Simulation summary

formula & system & functional & remark & result \\
\hline
a-Si$_{3}$N$_{4}$ slab terminated by NH$_{2}$ (4.3 nm⁻²) and NH (4.3 nm⁻²) & MoOF4 adsorbed on a full inhibitor layer of acetic acid (bound by AcOH + NH2* → C2H3O2* + NH3; 4.3 per nm²), less one molecule per cell,, slab cell with a surface area of 1.16 nm² & transition-state theory on HSE06-D3(BJ)//r2SCAN+rVV10 & not checked against measurements; one patch of a glass that a learned potential made; the slab has a lower form; with estimated vibrations & Arrhenius parameter E$_{a}$ of molecular desorption at 400 °C 1.16 eV; log10(k$_{des}$/s⁻¹) for molecular desorption at 250 °C 5.8; log10(k$_{des}$/s⁻¹) for molecular desorption at 400 °C 8.3; log10(k$_{des}$/s⁻¹) for molecular desorption at 550 °C 9.8 \\
TiN(100) (clean surface) & tricarbonyl(trimethylenemethane)ruthenium adsorbed on a full inhibitor layer of butyltrihydroxysilane (bound by Si(nBu)(OH)3 → SiC4H11O3* + ½ H2; 5.6 per nm²), less one molecule per cell,, slab cell with a surface area of 1.78 nm² & transition-state theory on r2SCAN+rVV10 & not checked against measurements; with estimated vibrations & Arrhenius parameter E$_{a}$ of molecular desorption at 250 °C 0.55 eV; base-10 logarithm of the Arrhenius A factor for non-dissociative desorption in s⁻¹ at 250 °C 17.6; log10(k$_{des}$/s⁻¹) for molecular desorption at 150 °C 11.0; log10(k$_{des}$/s⁻¹) for molecular desorption at 250 °C 12.3; log10(k$_{des}$/s⁻¹) for molecular desorption at 350 °C 13.1 \\
methylated amorphous SiO$_{2}$ as a model for SiOCH, with 2.8 Si–CH$_{3}$ nm⁻² and 1.4 OH nm⁻² & bis(ethylcyclopentadienyl)ruthenium adsorbed on a full inhibitor layer of benzoic acid (bound by PhCOOH + OH* → C7H5O2* + H2O; 0.7 per nm²), slab cell with a surface area of 1.45 nm² & transition-state theory on optB88-vdW//r2SCAN+rVV10 & not checked against measurements; one patch of a glass that a learned potential made; the slab may have a lower form; with estimated vibrations & Arrhenius parameter E$_{a}$ of molecular desorption at 250 °C 1.00 eV; log10(k$_{des}$/s⁻¹) for molecular desorption at 150 °C 6.4; log10(k$_{des}$/s⁻¹) for molecular desorption at 250 °C 8.6; log10(k$_{des}$/s⁻¹) for molecular desorption at 350 °C 10.2 \\
amorphous HfO2 with 6.7 OH per nm² & bis(cyclopentadienyl)dimethylhafnium adsorbed on a full inhibitor layer of acetic acid (bound by AcOH + OH* → C2H3O2* + H2O; 6.7 per nm²), less one molecule per cell,, 1.19 nm² cell & transition-state theory on optB88-vdW//r2SCAN+rVV10 & not checked against measurements; one patch of a glass that a learned potential made; with estimated vibrations & Arrhenius parameter E$_{a}$ of molecular desorption at 250 °C 0.81 eV; log10(k$_{des}$/s⁻¹) for molecular desorption at 150 °C 8.1; log10(k$_{des}$/s⁻¹) for molecular desorption at 250 °C 10.0; log10(k$_{des}$/s⁻¹) for molecular desorption at 350 °C 11.2 \\
Cu2O(100) with 5.6 bridging OH per nm² (a model of copper's native oxide), carrying the product of O-H* + RuO4 → O-RuO3(OH)* & H2 adsorbed, slab cell with a surface area of 1.43 nm² & transition-state theory on r2SCAN+rVV10 & not checked against measurements; the precursor's own reaction is doubtful & Arrhenius parameter E$_{a}$ of molecular desorption at 250 °C 0.01 eV; base-10 logarithm of the Arrhenius A factor for non-dissociative desorption in s⁻¹ at 250 °C 13.0; log10(k$_{des}$/s⁻¹) for molecular desorption at 150 °C 12.9; log10(k$_{des}$/s⁻¹) for molecular desorption at 250 °C 12.9; log10(k$_{des}$/s⁻¹) for molecular desorption at 350 °C 12.9; log10(k$_{des}$/s⁻¹) for molecular desorption at 450 °C 12.9 \\
bare W(110) & MoCl5 adsorbed on a full inhibitor layer of butyl(dimethylamino)dimethylsilane (bound by SiMe2(nBu)(NMe2) → SiC8H20N* + ½ H2; 2.0 per nm²), 1.48 nm² cell & transition-state theory on optB88-vdW//r2SCAN+rVV10 & not checked against measurements; its electronic state is in doubt; the inhibitors move aside, over an unknown barrier; with estimated vibrations & Arrhenius parameter E$_{a}$ of molecular desorption at 400 °C 5.23 eV; log10(k$_{des}$/s⁻¹) for molecular desorption at 250 °C -31.8; log10(k$_{des}$/s⁻¹) for molecular desorption at 400 °C -20.5; log10(k$_{des}$/s⁻¹) for molecular desorption at 550 °C -13.4 \\
clean Mo(110) & H2 adsorbed on a full inhibitor layer of benzenethiol (bound by PhSH → C6H5* + S* + ½ H2; 2.0 per nm²), slab cell with a surface area of 1.54 nm² & transition-state theory on optB88-vdW//r2SCAN+rVV10 & r2SCAN+rVV10 missed its lab check on layers' densities and losses & Arrhenius parameter E$_{a}$ of molecular desorption at 250 °C 0.00 eV; log10(k$_{des}$/s⁻¹) for molecular desorption at 150 °C 12.7; log10(k$_{des}$/s⁻¹) for molecular desorption at 250 °C 12.7; log10(k$_{des}$/s⁻¹) for molecular desorption at 350 °C 12.7; log10(k$_{des}$/s⁻¹) for molecular desorption at 450 °C 12.7 \\
a-Al$_{2}$O$_{3}$ slab with 7.2 surface OH per nm² & MoO2Cl2 adsorbed on a full inhibitor layer of butyl(dimethylamino)dimethylsilane (bound by SiMe2(nBu)(NMe2) + H* → SiC6H15* + C2H7N; 2.7 per nm²), less one molecule per cell,, slab cell with a surface area of 1.11 nm² & transition-state theory on optB88-vdW//r2SCAN+rVV10 & not checked against measurements; one patch of a glass that a learned potential made; the reference layer relaxed to a lower form; the slab has a lower form; with estimated vibrations & Arrhenius parameter E$_{a}$ of molecular desorption at 400 °C 0.96 eV; log10(k$_{des}$/s⁻¹) for molecular desorption at 250 °C 9.0; log10(k$_{des}$/s⁻¹) for molecular desorption at 400 °C 11.1; log10(k$_{des}$/s⁻¹) for molecular desorption at 550 °C 12.4 \\
amorphous MoO$_{3}$ with 4.1 × 10¹⁴ OH/cm² (model of Mo native oxide) & MoCl5 adsorbed on a full inhibitor layer of 3-hexyne (bound by hexyne + H* → C6H11*; 2.7 per nm²), slab cell with a surface area of 1.46 nm² & transition-state theory on optB88-vdW//r2SCAN+rVV10 & not checked against measurements; one patch of a glass that a learned potential made; with estimated vibrations & Arrhenius parameter E$_{a}$ of molecular desorption at 400 °C 0.86 eV; log10(k$_{des}$/s⁻¹) for molecular desorption at 250 °C 10.0; log10(k$_{des}$/s⁻¹) for molecular desorption at 400 °C 11.9; log10(k$_{des}$/s⁻¹) for molecular desorption at 550 °C 13.1 \\
clean Cu(111) & MoO2Cl2 adsorbed on a full inhibitor layer of butanethiol (bound by BuSH → C4H9S* + ½ H2; 6.1 per nm²), less one molecule per cell,, slab cell with a surface area of 1.48 nm² & transition-state theory on optB88-vdW//r2SCAN+rVV10 & not checked against measurements; the inhibitors move aside, over an unknown barrier; with estimated vibrations & Arrhenius parameter E$_{a}$ of molecular desorption at 400 °C 0.82 eV; log10(k$_{des}$/s⁻¹) for molecular desorption at 250 °C 8.7; log10(k$_{des}$/s⁻¹) for molecular desorption at 400 °C 10.5; log10(k$_{des}$/s⁻¹) for molecular desorption at 550 °C 11.6 \\
bare Ru(0001) & RuO4 adsorbed on a full inhibitor layer of ethanethiol (bound by EtSH → C2H5S* + ½ H2; 6.3 per nm²), less one molecule per cell,, 1.57 nm² cell & transition-state theory on optB88-vdW//r2SCAN+rVV10 & not checked against measurements; its electronic state is in doubt; the inhibitors move aside, over an unknown barrier; with estimated vibrations & Arrhenius parameter E$_{a}$ of molecular desorption at 250 °C 2.99 eV; log10(k$_{des}$/s⁻¹) for molecular desorption at 150 °C -17.9; log10(k$_{des}$/s⁻¹) for molecular desorption at 250 °C -11.1; log10(k$_{des}$/s⁻¹) for molecular desorption at 350 °C -6.5 \\
a-TiO$_{2}$ slab with 4.1 surface OH per nm² & HfCl4 adsorbed on a full inhibitor layer of butanethiol (bound by BuSH + OH* → C4H9S* + H2O; 2.7 per nm²), slab cell with a surface area of 1.46 nm² & transition-state theory on optB88-vdW//r2SCAN+rVV10 & not checked against measurements; one patch of a glass that a learned potential made; with estimated vibrations & Arrhenius parameter E$_{a}$ of molecular desorption at 250 °C 1.88 eV; log10(k$_{des}$/s⁻¹) for molecular desorption at 150 °C -4.6; log10(k$_{des}$/s⁻¹) for molecular desorption at 250 °C -0.3; log10(k$_{des}$/s⁻¹) for molecular desorption at 350 °C 2.6 \\
amorphous Si$_{2}$N$_{2}$O (1.7 NH$_{2}$/nm², 3.4 OH/nm², 3.4 NH/nm²) & MoO2Cl2 adsorbed on a full inhibitor layer of (dimethylamino)trimethylsilane (bound by SiMe3(NMe2) + H* → SiC3H9* + C2H7N; 2.5 per nm²), less one molecule per cell,, slab cell with a surface area of 1.18 nm² & transition-state theory on rev-vdW-DF2//r2SCAN+rVV10 & not checked against measurements; one patch of a glass that a learned potential made; the slab has a lower form; with estimated vibrations & Arrhenius parameter E$_{a}$ of molecular desorption at 400 °C 0.85 eV; log10(k$_{des}$/s⁻¹) for molecular desorption at 250 °C 10.6; log10(k$_{des}$/s⁻¹) for molecular desorption at 400 °C 12.5 \\
amorphous WO$_{3}$ with an OH density of 4.1 nm⁻², as a model of native W oxide & bis(ethylcyclopentadienyl)ruthenium adsorbed on a full inhibitor layer of trimethoxy(propyl)silane (bound by Si(nPr)(OMe)3 + H* → SiC5H13O2* + CH4O; 2.0 per nm²), slab cell with a surface area of 1.46 nm² & transition-state theory on optB88-vdW//r2SCAN+rVV10 & not checked against measurements; one patch of a glass that a learned potential made; with estimated vibrations & Arrhenius parameter E$_{a}$ of molecular desorption at 250 °C 0.98 eV; log10(k$_{des}$/s⁻¹) for molecular desorption at 150 °C 6.6; log10(k$_{des}$/s⁻¹) for molecular desorption at 250 °C 8.8; log10(k$_{des}$/s⁻¹) for molecular desorption at 350 °C 10.3 \\
bare C54-TiSi2(001) & bis(acetylacetonato)dioxomolybdenum adsorbed, 1.57 nm² cell & transition-state theory on optB88-vdW//r2SCAN+rVV10 & not checked against measurements; includes a rearrangement of the surface; the slab has a lower form & Arrhenius parameter E$_{a}$ of molecular desorption at 250 °C 4.30 eV; log10(k$_{des}$/s⁻¹) for molecular desorption at 150 °C -28.8; log10(k$_{des}$/s⁻¹) for molecular desorption at 250 °C -19.0; log10(k$_{des}$/s⁻¹) for molecular desorption at 350 °C -12.4; log10(k$_{des}$/s⁻¹) for molecular desorption at 450 °C -7.6 \\